Computed values

Q: What does r2SCAN+rVV10 give for HgTlCsSe2 [Pmc21]?
A: The shear modulus is 7 GPa and the Young's modulus is 19 GPa.

Q: What does r2SCAN+rVV10 give for InBiBa2Se5 [Cmc21]?
A: The density is 6.04 g/cm³, the energy above competing phases is -24 meV/atom and the cohesive energy is 4.03 eV/atom.
When InBiBa2Se5 (Cmc21) is measured, the density is 6.049 g/cm³ (single crystal, 293 K, X-ray density, single-crystal X-ray diffraction).

Q: What does r2SCAN+rVV10 give for ZrSrSe2S [Pnma] (gap: HSE06, wavelength: 589, thickness: 500)?
A: The calculated Kane energy of the transition across the least direct gap is 0.00 eV.

Task: estimate the DFT (r2SCAN) result for LiAcS2O8 [P-3m1].
Answer: calculated band gap 6.29 eV